Calculations on loss of one F atom from adsorbed AlHF2 to the surface, forming AlHF* and F*, on Al-terminated Al3Ti(110) with harmonic transition-state theory on RPBE//rev-vdW-DF2 yield a 200 °C forward rate constant, log10(k/s⁻¹) of 7.1, a 300 °C forward rate constant, log10(k/s⁻¹) of 8.2, a 400 °C forward rate constant, log10(k/s⁻¹) of 8.9, a log10 of the reverse reaction rate per site in s⁻¹ at unit coverages and 300 °C of 11.7 and a log10 of the reactive sticking probability at 300 °C of 0.0.
With HSE06//r²SCAN+rVV10, we obtain for initially bare Ge(100), with buckled dimers (p(2×2)), after adsorbing 12.5 H per nm² (1.28 nm² cell) (remark: a rebuilt layer, which a real surface needn't reach; r2SCAN+rVV10 missed its lab check on level shifts) a vacuum level shift relative to the unmodified surface, referenced to the electrostatic potential deep in the slab of -0.14 eV.